DFT results

| compound | space group | case | method | ionization energy [eV] |
|---|---|---|---|---|
| Hg2SSe (11-20) | P3m1, #156 | film thickness 6.5 Å | PBE+D4 | 5.7 |